Simulation summary

crystal	symmetry	method	V/N [Å³/atom]
K2SiCl6	Fm-3m	r2SCAN+rVV10	24